* C14H12N2O4 (P-1): HSE06+D3(BJ) (remark: doubtful: it includes the strain energy of another functional's geometry) ΔEf -0.27 eV/atom
* HgZn3S2Se2 (R3m): Stillinger-Weber (force field) C44 26.09 GPa, polycrystalline Poisson's ratio ν (Hill average) 0.339, polycrystalline longitudinal elastic wave velocity vl 4.378 km/s, aggregate shear-wave velocity VS 2.159 km/s, Debye temperature (elastic) 255.9 K
* orthorhombic CaVO3 (Pnma): DFT (PBEsol) (remark: doubtful) atomic volume 10.5 Å³ per atom
* Li2PbSi (F-43m): vdW-DF-cx atomic volume 20.7 Å³ per atom
* W2VSnS8 (Imm2): r2SCAN+D3(BJ) magnetic moment 0.10 μ_B/atom
* CH4P2Te (P2_12_12), at a pressure of 0.5 GPa: HSE06+D3 computed band-gap energy 0.98 eV
* Sb4AlP5 (I-4m2): N12-SX computed band-gap energy 0.00 eV
* HfTaSe4 (P-3m1), (0001) plane strained biaxially by +0.5%: HSE06+D3(BJ) density of states N(E) averaged over approximately EF ± 0.2 eV 0.320 states/eV per atom